Calculated properties

1. Sc₂InYN₄ (scandium indium yttrium nitride) [P4mm]: GGA-PBEsol volume 12 Å3/atom
2. KLiSnS2 [C2/m], at 3 GPa: GGA-PBEsol volume 23 Å3/atom
3. Ba₂InSi₃ (barium indium silicide) [Cm]: GGA-PBEsol volume 27 Å3/atom
4. CdSiF₆ [R-3], (10-10) biaxial strain, ε = -1%: GGA-PBEsol volume 13 Å3/atom